{"compound": "Sc2ZnIn", "space_group": "P4/mmm", "method": "r2SCAN", "stiffness coefficient c11 [GPa]": 107, "stiffness coefficient c12 [GPa]": 61.5, "stiffness coefficient c13 [GPa]": 65.4, "stiffness coefficient c33 [GPa]": 102, "stiffness coefficient c44 [GPa]": 75.0, "stiffness coefficient c66 [GPa]": 72.2}
{"compound": "C11H10ClCuN3O2", "space_group": "P-1", "method": "r2SCAN+rVV10", "stiffness coefficient c24 [GPa]": 5.2, "stiffness coefficient c25 [GPa]": -1.2, "stiffness coefficient c26 [GPa]": -10.6, "stiffness coefficient c34 [GPa]": 5.2, "stiffness coefficient c35 [GPa]": 5.6, "stiffness coefficient c36 [GPa]": -1.9}
{"compound": "InRh2NiB", "space_group": "P4/mmm", "method": "r2SCAN", "stiffness coefficient c11 [GPa]": 388, "stiffness coefficient c12 [GPa]": 128, "stiffness coefficient c13 [GPa]": 117, "stiffness coefficient c33 [GPa]": 346, "stiffness coefficient c44 [GPa]": 65.0, "stiffness coefficient c66 [GPa]": 82.1}
{"compound": "Eu3LiSiO4Cl3", "space_group": "Pmna", "method": "r2SCAN", "stiffness coefficient c11 [GPa]": 75.2, "stiffness coefficient c12 [GPa]": 31.9, "stiffness coefficient c13 [GPa]": 32.4, "stiffness coefficient c22 [GPa]": 108, "stiffness coefficient c23 [GPa]": 29.7, "stiffness coefficient c33 [GPa]": 74.1}
{"compound": "MoInF6", "space_group": "Fm-3m", "method": "r2SCAN+U", "stiffness coefficient c11 [GPa]": 257, "stiffness coefficient c12 [GPa]": 21.4, "stiffness coefficient c44 [GPa]": 12.0}
{"compound": "Na2SiO2(OH)2·4H2O", "space_group": "P-1", "method": "r2SCAN+rVV10", "stiffness coefficient c44 [GPa]": 16.9, "stiffness coefficient c55 [GPa]": 12.0, "stiffness coefficient c66 [GPa]": 9.7, "stiffness coefficient c14 [GPa]": 4.7, "stiffness coefficient c15 [GPa]": 2.2, "stiffness coefficient c16 [GPa]": -4.4}
{"compound": "Ca5Sr4Ba3", "space_group": "P-1", "method": "r2SCAN", "stiffness coefficient c11 [GPa]": 21.1, "stiffness coefficient c12 [GPa]": 5.2, "stiffness coefficient c13 [GPa]": 4.5, "stiffness coefficient c22 [GPa]": 22.9, "stiffness coefficient c23 [GPa]": 9.7, "stiffness coefficient c33 [GPa]": 21.9}
{"compound": "gamma-ZrP (Zr(H2PO4)(PO4)·2H2O)", "method": "r2SCAN+rVV10", "stiffness coefficient c11 [GPa]": 89.3, "stiffness coefficient c12 [GPa]": 8.1, "stiffness coefficient c13 [GPa]": 12.2, "stiffness coefficient c22 [GPa]": 147, "stiffness coefficient c23 [GPa]": 7.3, "stiffness coefficient c33 [GPa]": 30.9}